DFT results

Task: estimate the ωB97X-D3(BJ) result for gaseous ZrCl4(NHMe2)⁻ (doublet, anion of: tetrachloro(dimethylamine)zirconium).
Answer: Hirshfeld spin population on the dimethylamine ligand 0.05